1. Sc2In3Ga3N8 (Cm), neutral N vacancy (V_N) (site 1 of 8), relative to the pure elements, supercell of 32 atoms: r²SCAN+D3(BJ) (remark: doubtful: it includes the strain energy of another functional's geometry) defect formation energy 2.70 eV